{"compound": "Au6ZnCu2", "space_group": "P-1", "method": "hybrid DFT (HSE06)", "remark": "doubtful: the cell and its end members may not have kept one structure", "energy of mixing ΔE_mix (reference states: Au2Cu and Au2Zn, both in space group C2/m) [meV per atom]": -10.47}